Task: estimate the r2SCAN+rVV10 result for the etch step (*O)2Si(OH)2 + HI(g) → (*O)2SiI(OH) + H2O(g) (HI replacing OH) on hydroxylated α-quartz SiO₂(0001) surface with a geminal silanol density of 9.7 OH/nm² (1.44 nm² surface cell).
Answer: length of the newly formed Si-I bond in the product 2.45 Å

Q: What does r2SCAN+rVV10 give for the etch step I(g) → I (on its neighbour Si), with the surface's Si-Si parted (the first reaction of I• near the Si-Si chain bond of (*Si)(*SiH)2SiI) on Si(110) with one H on each top Si atom (1.25 nm² surface cell)?
A: The length of the newly formed Si-I bond in the product is 2.50 Å.